Calculated properties

Q: What does Boltzmann equation in r2SCAN+U, with Ba's mass set to 87.6 give for Cu$_2$BaO$_2$ (#141) (temperature: 300, mass of: Ba, mass: 87.6)?
A: The share of the lattice thermal conductivity that is tunnelling between modes at 300 K by the Boltzmann equation in r2SCAN+U, with one element's mass changed is 11.18 %, the share of the heat-carrying phonons' scattering that is by four-phonon collisions at 300 K by the Boltzmann equation in r2SCAN+U, with one element's mass changed is 17.9 %, the free path beyond which half of the heat is carried at 300 K by the Boltzmann equation in r2SCAN+U, with one element's mass changed is 9.4 nm, the lattice thermal conductivity along a at 300 K by the Boltzmann equation in r2SCAN+U, with one element's mass changed is 3.00 W/(m K), the lattice thermal conductivity along b at 300 K by the Boltzmann equation in r2SCAN+U, with one element's mass changed is 3.00 W/(m K) and the lattice thermal conductivity along c at 300 K by the Boltzmann equation in r2SCAN+U, with one element's mass changed is 2.41 W/(m K).

Task: estimate the Boltzmann equation in r2SCAN+U, with Hg's mass set to 24.3 result for W$_3$Hg$_2$O$_8$ (#186) (temperature: 300, mass of: Hg, mass: 24.3).
Answer: share of the lattice thermal conductivity that is tunnelling between modes at 300 K by the Boltzmann equation in r2SCAN+U, with one element's mass changed 7.31 %, share of the heat-carrying phonons' scattering that is by four-phonon collisions at 300 K by the Boltzmann equation in r2SCAN+U, with one element's mass changed 8.9 %, free path beyond which half of the heat is carried at 300 K by the Boltzmann equation in r2SCAN+U, with one element's mass changed 46.6 nm, lattice thermal conductivity along a at 300 K by the Boltzmann equation in r2SCAN+U, with one element's mass changed 6.32 W/(m K), lattice thermal conductivity along b at 300 K by the Boltzmann equation in r2SCAN+U, with one element's mass changed 6.32 W/(m K) and lattice thermal conductivity along c at 300 K by the Boltzmann equation in r2SCAN+U, with one element's mass changed 2.68 W/(m K)

Task: estimate the Boltzmann equation in r2SCAN+U, with K's mass set to 85.5 result for NiKIO$_6$ (#149) (temperature: 300, mass of: K, mass: 85.5).
Answer: share of the lattice thermal conductivity that is tunnelling between modes at 300 K by the Boltzmann equation in r2SCAN+U, with one element's mass changed 1.00 %, share of the heat-carrying phonons' scattering that is by four-phonon collisions at 300 K by the Boltzmann equation in r2SCAN+U, with one element's mass changed 11.0 %, free path beyond which half of the heat is carried at 300 K by the Boltzmann equation in r2SCAN+U, with one element's mass changed 18.1 nm, lattice thermal conductivity along a at 300 K by the Boltzmann equation in r2SCAN+U, with one element's mass changed 11.56 W/(m K), lattice thermal conductivity along b at 300 K by the Boltzmann equation in r2SCAN+U, with one element's mass changed 11.56 W/(m K) and lattice thermal conductivity along c at 300 K by the Boltzmann equation in r2SCAN+U, with one element's mass changed 1.40 W/(m K)